Within r²SCAN, a Zn atom (neighbours O at 1.95, 1.98, 2.00 and 2.07 Å; nearest metal Zn at 2.68 Å; 2.52 Å from the defect) at interstitial H (charge +1; as a hydroxyl; nearest metals Zn at 2.5 Å, Zn at 2.6 Å, Zn at 2.6 Å, In at 2.6 Å and In at 2.8 Å) in amorphous In-Zn mixed oxide with a molar In-to-Zn ratio of 1:1 (remark: such values missed their lab check; a learned potential made the glass) is found to have a C_Q (e²qQ/h) of ⁶⁷Zn of 25.3 MHz and a quadrupole asymmetry parameter η of 0.80.
Within HSE06 on r2SCAN geometries, a Zn atom (bonded to 4 O; 2.44 Å from the defect) at interstitial H (charge +1; as a hydroxyl; nearest metals Ga at 2.4 Å, Zn at 2.4 Å, Ga at 2.7 Å, Ga at 2.7 Å and Zn at 2.9 Å) in amorphous Ga-Zn mixed oxide with a molar Ga-to-Zn ratio of 1:1 (remark: such values missed their lab check; a learned potential made the glass; includes a lasting rearrangement of the glass; the sign means little, as η is near 1) is found to have a C_Q (e²qQ/h) of ⁶⁷Zn of -20.9 MHz.
Within HSE06 on r2SCAN geometries, a Zn atom (bonded to 4 O; 3.72 Å from the defect) at an O vacancy holding two H (charge +2; as one H on metal and a hydroxyl; the missing O was bonded to 1 In, 1 Ga and 1 Zn; nearest metals Zn at 1.9 Å, Ga at 2.1 Å, In at 2.9 Å, Ga at 3.3 Å and Ga at 3.3 Å) in amorphous In-Ga-Zn oxide (In:Ga:Zn = 1:2:1) (remark: such values missed their lab check; a learned potential made the glass) is found to have a C_Q (e²qQ/h) of ⁶⁷Zn of 44.2 MHz.
A Zn atom (bonded to 5 O; to 4 O without the defect; 3.60 Å from the defect) at an O vacancy holding one H (charge -1; as H on metal; the missing O was bonded to 2 In and 2 Zn; nearest metals Zn at 1.7 Å, Zn at 2.0 Å, In at 2.1 Å, In at 2.1 Å and In at 3.1 Å) in amorphous In-Ga-Zn oxide (In:Ga:Zn = 1:1:2) was studied in HSE06 on r2SCAN geometries (remark: such values missed their lab check; a learned potential made the glass; it may ionize in a larger cell; metals trap two of the electrons, and in HSE06 such forms are almost never as stable as charge +1), where its C_Q (e²qQ/h) of ⁶⁷Zn equals -16.3 MHz.
Within LAK on r2SCAN geometries, a Zn atom (bonded to 4 O at 1.95 to 2.00 Å) in amorphous Ga-Zn mixed oxide with a molar Ga-to-Zn ratio of 1:5 (defect-free, quenched sample 7) (remark: such values missed their lab check; a learned potential made the glass) is found to have a C_Q (e²qQ/h) of ⁶⁷Zn of -16.1 MHz.
Within LAK on r2SCAN geometries, a Zn atom (bonded to 4 O; to 5 O without the defect; 2.39 Å from the defect) at an O vacancy (charge +2; the missing O was bonded to 2 Ga and 1 Zn; nearest metals Ga at 2.3 Å, Zn at 2.4 Å, Ga at 2.6 Å, Ga at 3.5 Å and Ga at 3.6 Å) in amorphous indium gallium zinc oxide with an atomic ratio of In:Ga:Zn = 1:4:1 (remark: such values missed their lab check; a learned potential made the glass) is found to have a C_Q (e²qQ/h) of ⁶⁷Zn of 33.7 MHz.
A Zn atom (bonded to 6 O; 3.62 Å from the defect) at an O vacancy holding one H (charge -1; as H on metal; the missing O was bonded to 1 In and 2 Ga; nearest metals Ga at 1.9 Å, Ga at 2.0 Å, In at 2.3 Å, In at 3.0 Å and Zn at 3.5 Å) in amorphous indium gallium zinc oxide with an atomic ratio of In:Ga:Zn = 2:1:1 was studied in LAK on r2SCAN geometries (remark: such values missed their lab check; a learned potential made the glass; it may ionize in a larger cell; metals trap two of the electrons, and in HSE06 such forms are almost never as stable as charge +1), where its C_Q (e²qQ/h) of ⁶⁷Zn equals 9.1 MHz.
Within LAK on r2SCAN geometries, a Zn atom (bonded to 4 O; 3.10 Å from the defect) at an O vacancy holding one H (charge -1; as H on metal; the missing O was bonded to 2 In and 1 Zn; nearest metals In at 1.7 Å, Zn at 1.8 Å, In at 2.6 Å, Zn at 2.8 Å and In at 3.0 Å) in amorphous In-Zn oxide (In:Zn = 1:5) (remark: such values missed their lab check; a learned potential made the glass; it may ionize in a larger cell; metals trap two of the electrons, and in HSE06 such forms are almost never as stable as charge +1) is found to have a C_Q (e²qQ/h) of ⁶⁷Zn of 35.3 MHz.
A Zn atom (bonded to 4 O; 2.36 Å from the defect) at two interstitial H from a split H2 (charge 0; as one H on metal and a hydroxyl; the metals nearest to either H are In at 1.9 Å, Zn at 2.4 Å, Zn at 2.4 Å, Zn at 2.5 Å and Zn at 2.5 Å) in amorphous indium gallium zinc oxide with an atomic ratio of In:Ga:Zn = 2:1:2 was studied in LAK on r2SCAN geometries (remark: such values missed their lab check; a learned potential made the glass), where its C_Q (e²qQ/h) of ⁶⁷Zn equals -12.8 MHz.
Within LAK on r2SCAN geometries, a Zn atom (bonded to 5 O at 1.99 to 2.23 Å) in amorphous indium gallium zinc oxide with an atomic ratio of In:Ga:Zn = 2:3:1 (defect-free, quenched sample 7) (remark: such values missed their lab check; a learned potential made the glass) is found to have a C_Q (e²qQ/h) of ⁶⁷Zn of 11.3 MHz.
A Zn atom (neighbours O at 1.92, 2.01 and 2.02 Å; H at 1.60 Å; nearest metal Zn at 2.80 Å; 1.6 Å from the defect) at interstitial H (charge -1; as H on metal; nearest metals Zn at 1.6 Å, Zn at 1.7 Å, Ga at 2.7 Å, Zn at 3.0 Å and Ga at 3.5 Å) in amorphous Ga-Zn mixed oxide with a molar Ga-to-Zn ratio of 1:2 was studied in HSE06 on r2SCAN geometries (remark: such values missed their lab check; a learned potential made the glass; usually not the lowest form at this charge; includes a lasting rearrangement of the glass), where its C_Q (e²qQ/h) of ⁶⁷Zn equals -18.5 MHz and its quadrupole asymmetry parameter η equals 0.28.
A Zn atom (bonded to 4 O; to 5 O without the defect; 2.28 Å from the defect) at an O vacancy (charge +2; the missing O was bonded to 1 In and 3 Zn; nearest metals Zn at 2.3 Å, In at 2.3 Å, Zn at 2.6 Å, Zn at 2.7 Å and Zn at 2.7 Å) in amorphous In-Zn mixed oxide with a molar In-to-Zn ratio of 1:3 was studied in LAK on r2SCAN geometries (remark: such values missed their lab check; a learned potential made the glass), where its C_Q (e²qQ/h) of ⁶⁷Zn equals 15.9 MHz.
Within LAK on r2SCAN geometries, a Zn atom (bonded to 4 O at 1.94 to 2.04 Å) in amorphous In-Zn mixed oxide with a molar In-to-Zn ratio of 5:1 (defect-free, quenched sample 5) (remark: such values missed their lab check; a learned potential made the glass; the sign means little, as η is near 1) is found to have a C_Q (e²qQ/h) of ⁶⁷Zn of 15.3 MHz.
Within r²SCAN, a Zn atom (bonded to 4 O; 3.13 Å from the defect) at an O vacancy holding two H (charge 0; as two H on metals; the missing O was bonded to 1 In and 3 Zn; nearest metals Zn at 1.9 Å, Zn at 2.0 Å, In at 2.1 Å, Zn at 2.7 Å and Zn at 2.9 Å) in amorphous In-Zn mixed oxide with a molar In-to-Zn ratio of 1:2 (remark: such values missed their lab check; a learned potential made the glass) is found to have a C_Q (e²qQ/h) of ⁶⁷Zn of 13.9 MHz and a quadrupole asymmetry parameter η of 0.58.
Within HSE06 on r2SCAN geometries, a Zn atom (bonded to 4 O; 3.16 Å from the defect) at interstitial H (charge -1; as a hydroxyl; nearest metals Ga at 2.4 Å, Ga at 2.5 Å, In at 2.6 Å, In at 2.7 Å and Zn at 3.2 Å) in amorphous indium gallium zinc oxide with an atomic ratio of In:Ga:Zn = 3:1:2 (remark: such values missed their lab check; a learned potential made the glass; it may ionize in a larger cell; metals trap two of the electrons, and in HSE06 such forms are almost never as stable as charge +1) is found to have a C_Q (e²qQ/h) of ⁶⁷Zn of -16.9 MHz.
A Zn atom (bonded to 4 O; 3.67 Å from the defect) at interstitial H (charge -1; as a hydroxyl; nearest metals In at 2.7 Å, In at 2.7 Å, In at 2.7 Å, In at 2.8 Å and Ga at 3.1 Å) in amorphous indium gallium zinc oxide with an atomic ratio of In:Ga:Zn = 3:1:1 was studied in r²SCAN (remark: such values missed their lab check; a learned potential made the glass; metals trap two of the electrons, and in HSE06 such forms are almost never as stable as charge +1; includes a lasting rearrangement of the glass), where its C_Q (e²qQ/h) of ⁶⁷Zn equals 12.3 MHz and its quadrupole asymmetry parameter η equals 0.15.
Within r2SCAN with semicore states, a Zn atom (bonded to 4 O at 1.94 to 2.00 Å) in amorphous Ga-Zn oxide (Ga:Zn = 2:1) (defect-free, quenched sample 6) (remark: such values missed their lab check; a learned potential made the glass) is found to have a C_Q (e²qQ/h) of ⁶⁷Zn of 19.4 MHz.
A Zn atom (bonded to 4 O; 3.68 Å from the defect) at an O vacancy (charge 0; the missing O was bonded to 3 In and 1 Zn; nearest metals In at 2.1 Å, In at 2.1 Å, Zn at 2.6 Å, In at 2.9 Å and Zn at 3.7 Å) in amorphous In-Ga-Zn oxide (In:Ga:Zn = 10:1:1) was studied in r²SCAN (remark: such values missed their lab check; a learned potential made the glass), where its C_Q (e²qQ/h) of ⁶⁷Zn equals 22.2 MHz and its quadrupole asymmetry parameter η equals 0.77.
Within HSE06 on r2SCAN geometries, a Zn atom (bonded to 4 O; 3.92 Å from the defect) at interstitial H (charge -1; as H on metal; nearest metals Ga at 1.8 Å, In at 2.1 Å, Ga at 2.5 Å, Zn at 2.6 Å and Ga at 2.6 Å) in amorphous indium gallium zinc oxide with an atomic ratio of In:Ga:Zn = 1:3:2 (remark: such values missed their lab check; a learned potential made the glass; usually not the lowest form at this charge) is found to have a C_Q (e²qQ/h) of ⁶⁷Zn of 28.1 MHz.
A Zn atom (neighbours O at 1.85, 1.93, 2.03 and 2.15 Å; nearest metal Ga at 2.71 Å; 2.89 Å from the defect) at interstitial H (charge +1; as a hydroxyl; nearest metals In at 2.7 Å, Zn at 2.9 Å, In at 3.0 Å, Zn at 3.0 Å and In at 3.0 Å) in amorphous indium gallium zinc oxide with an atomic ratio of In:Ga:Zn = 2:2:1 was studied in HSE06 on r2SCAN geometries (remark: such values missed their lab check; a learned potential made the glass; includes a lasting rearrangement of the glass), where its C_Q (e²qQ/h) of ⁶⁷Zn equals -34.9 MHz and its quadrupole asymmetry parameter η equals 0.54.
Within LAK on r2SCAN geometries, a Zn atom (bonded to 4 O at 1.90 to 2.10 Å) in amorphous indium gallium zinc oxide with an atomic ratio of In:Ga:Zn = 1:3:6 (defect-free, quenched sample 8) (remark: such values missed their lab check; a learned potential made the glass) is found to have a C_Q (e²qQ/h) of ⁶⁷Zn of -20.2 MHz.
Within LAK on r2SCAN geometries, a Zn atom (bonded to 4 O and 1 H; to 4 O without the defect; 1.84 Å from the defect) at an O vacancy with one H 3.4 Å away (charge -1; as H on metal; the missing O was bonded to 2 Ga and 2 Zn; the metals nearest to the vacant site are Zn at 1.3 Å, Zn at 1.6 Å, Ga at 2.3 Å, In at 2.8 Å and Ga at 3.2 Å) in amorphous InGaZnO4 quenched at 3 K/ps (remark: such values missed their lab check; a learned potential made the glass; it may ionize in a larger cell; metals trap two of the electrons, and in HSE06 such forms are almost never as stable as charge +1) is found to have a C_Q (e²qQ/h) of ⁶⁷Zn of -10.4 MHz.
Within HSE06 on r2SCAN geometries, a Zn atom (bonded to 3 O; 3.08 Å from the defect) at interstitial H (charge +1; as a hydroxyl; nearest metals Zn at 2.4 Å, Zn at 2.4 Å, In at 2.5 Å, In at 2.6 Å and In at 2.7 Å) in amorphous indium gallium zinc oxide with an atomic ratio of In:Ga:Zn = 2:1:3 (remark: such values missed their lab check; a learned potential made the glass) is found to have a C_Q (e²qQ/h) of ⁶⁷Zn of 48.9 MHz.
A Zn atom (bonded to 4 O at 1.94 to 2.10 Å) in amorphous indium gallium zinc oxide with an atomic ratio of In:Ga:Zn = 1:1:4 (defect-free, quenched sample 5) was studied in LAK on r2SCAN geometries (remark: such values missed their lab check; a learned potential made the glass), where its C_Q (e²qQ/h) of ⁶⁷Zn equals 30.4 MHz.